At the r2SCAN level, Ti₂W₅ [R3̄m, No. 166] shows a mean density of states in a window of roughly ±0.4 eV centred on EF of 0.808 states/eV per atom.